Simulation summary

Within DFT (PBEsol), NbMoN2 (Cm) is found to have a cell parameter a of 12.45 angstrom, a b-axis lattice constant of 2.878 angstrom, a lattice parameter c of 7.563 angstrom, a density ρ of 8.850 g/cc, an average distance from each atom to its closest neighbor of 2.169 angstrom and a lattice parameter β (conventional cell) of 115.7 deg.
As1 Ga1 (-2% biaxial strain in the (001) plane) was studied in rev-vdW-DF2, where its theoretical band gap equals 0.2 eV. Measurements on unstrained As1 Ga1 (F-43m) find a band gap of 1.35 eV (direct).
Within EAM (force field), Co1 Cu1 (P-6m2) is found to have a volume per atom of 11 Å3/atom.
Within DFT-LDA, a 2D form of Ge1 Se1 (remark: without LO-TO splitting) is found to have a top zone-centre optical mode of 237 1/cm.
Within DFT (PBEsol), Al3 As1 P2 (P3m1) (-0.5% uniaxial strain along [0001]) is found to have a mean lateral strain ε_lat of 0.109 %.
Within r2SCAN meta-GGA, Si2 Ta1 Ti1 (P-6m2) is found to have a lowest Γ-point phonon frequency excluding acoustic modes (imaginary reported as negative) of 138.0 1/cm.
Within MS2, wurtzite SiC (started as wurtzite) (remark: doubtful: it includes the strain energy of another functional's geometry) is found to have an energy per atom referenced to the R3m structure of 4.06 meV/atom.
Within DFT (PBE), Pb3HfSnO7 (I4mm) is found to have a theoretical band gap of 2.0 eV.
ordered Hf0.75Zr0.25N (Cmmm) (+1.5% uniaxial strain along [001], other dimensions held) was studied in DFT (PBE), where its mean density of states in a window of roughly ±0.2 eV centred on EF equals 0.328 states/eV per atom, its elastic strain energy equals 3.706 meV/atom and its uniaxial stress (tension positive) equals 6.604 GPa.
Within HSE06@PBE, Cd1 S1 (P63mc) (+1.5% uniaxial strain along [0001]) is found to have a theoretical Eg (direct) of 2.026 eV. Experiment gives unstrained Cd1 S1 (sphalerite, F-43m) a band gap of 2.4 eV.
CdI2-type FeBr2 (+1% uniaxial strain along [11-20]) was studied in HSE06 hybrid DFT, where its maximum spin magnetic moment on a single atom equals 3.628 Bohr magnetons. Measurements on unstrained FeBr2 (CdI2 type, P-3m1) find an ordered moment of 4.4 μB (for Fe, extrapolated to 0 K).
Within DFT (PBEsol), Ag1 Al2 Cu1 (P-6m2) is found to have a θD from the mean sound velocity of 322.2 K.
GaSc3O6 (R3) was studied in SevenNet-l3i5 (machine-learned potential), where its volume per atom equals 11 Å3/atom.
AlB5N6 (Amm2) was studied in PBE+D3, where its volume per atom equals 10 Å3/atom.
Mn5 O12 Sb1 V2 (C2/m) was studied in PBE+U, where its maximum spin magnetic moment on a single atom equals 4.550 Bohr magnetons.
Within WC, HfGeO4 (P4/mmm) is found to have an E_f of -2.2 eV atom⁻¹.